First-principles data

PET-MAD-S 1.6 (machine-learned potential) gives rhombohedral V2S3 [R-3c] (at 4 gigapascals) (remark: without LO-TO splitting) a highest optical phonon frequency at Γ of 454 1/cm.